Simulation summary

Crystal & Case & Functional & Remark & Principal hyperfine value of Lu-175, smallest in magnitude [MHz] & Principal ¹⁷⁵Lu hyperfine value (middle in size) [MHz] & Principal ¹⁷⁵Lu hyperfine value (largest in size) [MHz] \\
\hline
baddeleyite-type HfO2 & defect pair of substitutional carbon on the oxygen site and substitutional lutetium on the hafnium site, charge 0, spin 1/2, on the O site with 3 Hf at a mean 2.08 Å, about C1 symmetry, nucleus: Lu with 6 O at 2.15 to 2.33 Å, part of the defect, 2.86 Å from the atom with the most spin & hybrid DFT (HSE06) & the isotropic part lacks core polarization & -8.30 & -9.76 & -12.3 \\